[PBEsol on rescaled r2SCAN geometries] Si2Ti in Fddd, interstitial S atom, another low site, S takes a site of Si and pushes that atom out, S next to 5 Ti and 6 Si, host Si displaced off the lattice sites, 0.04 Å from the nearest ideal Si site (remark: not checked against measurements; the lowest interstitial has a host atom off its site, which may take a high barrier to reach): relative energy (above r2SCAN's most stable site, which has S next to 5 Ti and 4 Si, host Si displaced off the lattice sites; without zero-point energy) = 0.05 eV
[PBEsol on rescaled r2SCAN geometries] Ni2Al3 in P-3m1, interstitial C, another low site, C next to 5 Al, host Ni displaced off the lattice sites, 0.71 Å from the nearest ideal Ni site (remark: not checked against measurements): relative energy (above r2SCAN's most stable site, which has C next to 1 Ni and 4 Al; without zero-point energy) = 0.04 eV
[PBEsol on rescaled r2SCAN geometries] IrO2 in P4_2/mnm, interstitial Cl atom, another low site, Cl takes a site of O and pushes that atom out, Cl next to 3 Ir and 5 O, host O displaced off the lattice sites, 0.38 Å from the nearest ideal O site (remark: not checked against measurements): relative energy (above r2SCAN's most stable site, which has Cl next to 3 Ir and 2 O, host O displaced off the lattice sites; without zero-point energy) = 0.03 eV